Calculated properties

When the (10$\bar{1}$0) surface plane of Fe1 Ni1 (R$\bar{3}$m, #166) (5.7-Å-thick slab) is calculated with LDA, the density of states within about 0.2 eV of the Fermi level is 1.161 states/eV per atom, the spin polarisation near the Fermi level is -70.12 % and the largest spin moment on one atom is 2.950 μB.
We ran PBEsol on the (010) surface of RhPtO4 (Cmmm) (9.6 Å film) and found that its density of states within about 0.2 eV of the Fermi level is 0.577 states/eV per atom.
We ran PBE on the (0 1 0) surface plane of Bi1 Zn1 (Pbca, #61) (12.2-Å-thick slab) (remark: doubtful) and found that its density of states within about 0.2 eV of the Fermi level is 0.115 states/eV per atom.
When the (0 1 0) surface plane of C1 Hf1 N2 Zr2 (Immm, #71) (9.2-Å-thick slab) is calculated with WC, the density of states within about 0.2 eV of the Fermi level is 0.235 states/eV per atom.
When a 2D sheet of S8 Sn1 Ti3 (P$\bar{3}$m1, #164) (1 ML) is calculated with LDA (remark: doubtful), the density of states within about 0.2 eV of the Fermi level is 0.100 states/eV per atom.
When a 2D sheet of 1T-PtSe$_2$ (5-layer-thick film) is calculated with LDA, the density of states within about 0.2 eV of the Fermi level is 0.223 states/eV per atom.
When the (001) surface of LaMnSi2 (Cmcm) (6.0 Å film) is calculated with PBEsol, the density of states within about 0.2 eV of the Fermi level is 0.578 states/eV per atom, the spin polarisation near the Fermi level is -22.28 % and the largest spin moment on one atom is 2.690 μB.
We ran PBE on the (1 0 0) surface plane of ε-Ag$_3$Sn (Pmmn, #59) (7.3-Å-thick slab) and found that its density of states within about 0.2 eV of the Fermi level is 0.325 states/eV per atom.
When the (0 0 1) surface plane of Cr1 Mo1 Si2 (P2$_1$, #4) (4.7-Å-thick slab) is calculated with LDA, the density of states within about 0.2 eV of the Fermi level is 0.837 states/eV per atom.
When a thin film exposing the (10$\bar{1}$0) face of Hg2 Na1 (thickness ≈ 14 Å, Al substituted for the outermost Hg) is calculated with revPBE (remark: doubtful), the density of states within about 0.2 eV of the Fermi level is 0.446 states/eV per atom.
When the (11-20) surface of Co2Pd (P-3m1) (6.4 Å film) is calculated with LDA, the density of states within about 0.2 eV of the Fermi level is 1.033 states/eV per atom, the spin polarisation near the Fermi level is -61.73 % and the largest spin moment on one atom is 1.907 μB.
We ran AM05 on the (1 1 0) surface plane of B2 RuAl (Pm$\bar{3}$m, #221) (10.5-Å-thick slab) and found that its density of states within about 0.2 eV of the Fermi level is 0.917 states/eV per atom.